DFT results

Crystal & Symmetry & Theory & CIE L* & CIELAB a* & b* coordinate in CIELAB colour space & Chroma (C*$_{ab}$) \\
\hline
YbPd$_3$B & Pm-3m & r2SCAN & 78 & -8 & 4 & 9 \\
NbMo & Pm-3m & r2SCAN & 79 & 3 & -3 & 4 \\
LiYbPd$_2$Sn$_4$ & Amm2 & r2SCAN & 78 & -2 & 2 & 2 \\
Mg$_6$Ag$_5$Bi & Immm & r2SCAN & 90 & 0.00 & 3 & 3 \\